Calculated properties

| Compound | Space group | Case | Method | Remark | Result |
|---|---|---|---|---|---|
| Br6 Sn1 Zr1(112̄0) | R3̄, no. 148 | 13.6-Å-thick slab | r2SCAN+D3(BJ)-ATM | doubtful: the cells may differ in a second way, such as a distortion that only some of them made, so their differences needn't come from the stated change | E_vac − E_VBM 7.08 eV |
| Al4 Fe1 Ga2 Y2 | I4/mmm, no. 139 | - | DFT-LDA | - | magnetic moment 0.08 Bohr magnetons per atom |
| CuGa5O8 | F-43m | neutral Ga vacancy (6-fold site), 28-atom cell | DFT (PBEsol) | - | mean density of states in a window of roughly ±0.4 eV centred on E_F 0.269 states/eV per atom; near-E_F spin polarization -65.80 %; total magnetization of the cell 3 Bohr magnetons; largest atomic spin magnetic moment 0.718 Bohr magnetons |
| Ge3 Ni1 Pt5(010) | Amm2, no. 38 | 5.8-Å-thick slab | DFT (PBEsol) | - | mean density of states in a window of roughly ±0.2 eV centred on E_F 0.546 states/eV per atom |
| Mo6AgSe8 | R-3 | neutral Se vacancy (next to 1 Ag and 3 Mo), 30-atom cell, from the pure elements | HSE06 hybrid DFT | doubtful: it includes the strain energy of another functional's geometry | defect formation enthalpy ΔH_f 2.39 eV |
| Mo3 Re1 S10 W1 | Cm, no. 8 | - | BEEF-vdW | - | calculated E_gap 0.00 eV |
| Fr2MgF4 | I4/mmm | - | r2SCAN meta-GGA | - | V/N 19.5 Å3/atom |
| RhAl3 | P42/mnm | Ge substituting for Al (2-fold site), 1 in 24 | DFT (PBEsol) | - | mean density of states in a window of roughly ±0.4 eV centred on E_F 0.237 states/eV per atom |
| ScZrTiAl | P4/nmm | (100) surface, 10.4 Å film | WC | - | mean density of states in a window of roughly ±0.2 eV centred on E_F 1.322 states/eV per atom |
| Al3 Co2 | I4/mmm, no. 139 | - | r2SCAN meta-GGA | - | formation energy -0.47 eV/atom |
| As1 Ga6 N4 P1 | P3m1, no. 156 | point defect Fe_Ga (site 5 of 6), on 1 of 18 sublattice sites | DFT (PBEsol) | - | substitution energy E_sub 1.41 eV |
| Ag3 Pd1 Sc4 | P4/mmm, no. 123 | neutral point defect V_Sc (8-fold site), 32-atom supercell | r2SCAN meta-GGA | - | mean density of states in a window of roughly ±0.4 eV centred on E_F 0.803 states/eV per atom |
| L12 PdCu₃ | Pm3̄m, no. 221 | point defect In_Pd, on 1 of 8 sublattice sites | HSE06 hybrid DFT | doubtful: it includes the strain energy of another functional's geometry | substitution energy E_sub 0.16 eV |
| ScZrSnC | P-6m2 | N substituting for C, 1 in 8 | DFT-LDA | doubtful: it includes the strain energy of another functional's geometry | substitution energy E_sub -2.89 eV |
| B2 Ga3 N1 P4(112̄0) | R3m, no. 160 | 3.4-Å-thick slab | HISS+SOC | - | calculated E_gap 3.01 eV |
| Fe1 Ga1 Nb1 Ni1 | I4̄m2, no. 119 | point defect Zn_Fe, on 1 of 8 sublattice sites | PET-OMat-S (machine-learned potential) | - | substitution energy E_sub 0.58 eV |